Q: What does MACE-MPA-0 (machine-learned potential) give for CaHf2Pt3 (space group P4/mmm, tetragonal) (remark: without LO-TO splitting)?
A: The highest Γ-point phonon frequency is 159 1/cm.

Q: What does r2SCAN meta-GGA give for MgTiAuAg (space group F-43m)?
A: The resistivity ρ at 300 K is 30.2 micro-ohm cm.

Task: estimate the AM05 result for SrCdZn2In (space group Imm2, orthorhombic).
Answer: E_f -0.17 eV/atom

Q: What does MACE-MPA-0 (machine-learned potential) give for K3RbSeTe (space group R3m, rhombohedral)?
A: The bulk modulus B_0 is 12 GPa.

Task: estimate the DD-r2SCANH result for CN2OS2 (space group P2_12_12_1, orthorhombic) (under 1 GPa pressure).
Answer: computed smallest direct gap 4.784 eV

Task: estimate the HSE06 hybrid DFT result for Na3UO4 (space group I4/mmm, tetragonal).
Answer: E_f -2.58 eV/atom
Experiment gives Na3UO4 (phase not stated) a formation enthalpy of -2024 kJ/mol, or -2.622 eV/atom (298.15 K, solution calorimetry).

Q: What does PET-MAD-S 1.6 (machine-learned potential) give for LuAgSSe (space group R-3m, rhombohedral) (+1.5% biaxial strain parallel to (11-20))?
A: The V/N is 22.6 Å3/atom.

Q: What does DD-RSH-CAM give for In2Al3GaAs4P2 (space group Cm, monoclinic)?
A: The computed smallest direct gap is 1.477 eV.

Q: What does GGA-PBEsol give for Ti6HfV2In3 (space group Cmmm) (remark: without LO-TO splitting)?
A: The highest Γ-point phonon frequency is 260 1/cm.

Task: estimate the TM result for ZrRu4Ga3 (space group P4/mmm, tetragonal).
Answer: V/N 14.3 Å3/atom

Task: estimate the r2SCAN+SOC result for CuAuSn (space group R-3m, rhombohedral).
Answer: electronic density of states near the Fermi level (within about 0.2 eV) 0.339 states/eV per atom

Q: What does HSE06 hybrid DFT give for YAsO3 (space group R3m) (remark: doubtful)?
A: The direction-averaged hole mass m_h (harmonic mean) is 3.312 m0.

Q: What does SevenNet-0 (machine-learned potential) give for Na2Cu2ZrO4 (space group C2/m)?
A: The bulk modulus B_0 is 77 GPa.

Task: estimate the HSE06 hybrid DFT result for LaAlCO (space group P6_3mc, hexagonal).
Answer: computed smallest direct gap 2.321 eV

Task: estimate the revTPSS result for tantalum pentoxide (Ta2O5) (space group Cmmm, orthorhombic) (Cmmm symmetry prior to relaxation) (remark: doubtful: it includes the strain energy of another functional's geometry).
Answer: E_f -2.73 eV/atom
Experimentally, Ta2O5 (phase not stated) has a formation enthalpy of -2040 kJ/mol (298 K).

Q: What does OFR2 give for TiZrB2 (space group Amm2, orthorhombic)?
A: The electronic density of states near the Fermi level (within about 0.2 eV) is 0.652 states/eV per atom and the mean Fermi speed is 3.308 10⁵ m/s.

Q: What does MACE-MPA-0 (machine-learned potential) give for InGa4P2As3 (space group I-4m2, tetragonal)?
A: The isotropic shear modulus μ (Hill approximation) is 34.50 GPa, the VRH-averaged elastic modulus E is 88.43 GPa, the elastic modulus C11 is 121.0 GPa, the elastic modulus C12 is 29.49 GPa, the elastic modulus C13 is 52.92 GPa and the elastic modulus C33 is 94.01 GPa.

Task: estimate the GGA-PBEsol result for Mg7ZnSn4 (space group P-43m, cubic) (same cell size and shape as Mg7ZnGe4) (remark: without LO-TO splitting).
Answer: highest Γ-point phonon frequency 334 1/cm

Q: What does PET-MAD-S 1.6 (machine-learned potential) give for Hf2ZrN2 (space group R-3m, rhombohedral)?
A: The isotropic shear modulus μ (Hill approximation) is 108.9 GPa, the VRH-averaged elastic modulus E is 272.1 GPa, the elastic modulus C11 is 326.0 GPa, the elastic modulus C12 is 88.38 GPa, the elastic modulus C13 is 115.0 GPa and the elastic modulus C33 is 341.0 GPa.

Q: What does MACE-MPA-0+D3(BJ) (machine-learned potential) give for Ba2LuAgO4 (space group P4/mmm, tetragonal) (remark: without LO-TO splitting)?
A: The highest Γ-point phonon frequency is 588 1/cm.

Task: estimate the HSE06 hybrid DFT result for Au2InZn3 (space group P-4m2) (remark: without LO-TO splitting).
Answer: highest Γ-point phonon frequency 163 1/cm

Q: What does MACE-MPA-0 (machine-learned potential) give for Fe3Pt6Mn2Ni (space group C2/m) (remark: not the ground state)?
A: The E_f is -0.27 eV/atom.

Q: What does GGA-PBEsol give for InAsS4 (space group I-4)?
A: The isotropic shear modulus μ (Hill approximation) is 10.36 GPa, the VRH-averaged elastic modulus E is 26.02 GPa, the elastic modulus C11 is 29.40 GPa, the elastic modulus C12 is 4.40 GPa and the elastic modulus C13 is 17.67 GPa.

Q: What does mBEEF give for Sr3BaS4 (space group Pm-3m)?
A: The direction-averaged hole mass m_h (harmonic mean) is 0.663 m0.

Task: estimate the HISS result for Na4Au2PSb (space group Amm2, orthorhombic).
Answer: computed smallest direct gap 0.893 eV

Q: What does HSE06 hybrid DFT give for In4NSb3 (space group P3m1, trigonal)?
A: The V/N is 29.8 Å3/atom.

Task: estimate the r2SCAN meta-GGA result for BaAl2Te4 (space group Cccm, orthorhombic) (remark: without LO-TO splitting).
Answer: highest Γ-point phonon frequency 359 1/cm

Task: estimate the M08-HX result for strontium hexafluorotitanate (SrTiF6) (space group Fm-3m, cubic).
Answer: computed band gap 11.23 eV

Q: What does r2SCAN meta-GGA give for WVPd4 (space group P4/mmm)?
A: The V/N is 14.6 Å3/atom.

Task: estimate the r2SCAN meta-GGA result for Mg2HfZrAu4 (space group P4/mmm, tetragonal).
Answer: V/N 18.6 Å3/atom

Q: What does r2SCAN meta-GGA give for Fr2NbSeI3Cl2 (space group Cm)?
A: The direction-averaged hole mass m_h (harmonic mean) is 0.777 m0, the highest Γ-point phonon frequency of the simulation cell is 341.3 1/cm and the ΔH_mix relative to Fr2NbSeCl5 (I4mm) and Fr2NbSeI5 (I4mm) is 17.60 meV/atom.

Task: estimate the HSE06 hybrid DFT result for Na4RaP2 (space group R-3m, rhombohedral).
Answer: E_f -0.55 eV/atom